DFT results

Crystal; Symmetry; Functional; Average volume per atom [Å³/atom]
Mn2Ni9Sb; P4/mmm; r²SCAN; 11.7